Calculated properties

Tl2BiSbTe4 (space group C2/m) by DFT-LDA (remark: doubtful: it includes the strain energy of another functional's geometry) => formation enthalpy -0.22 eV atom⁻¹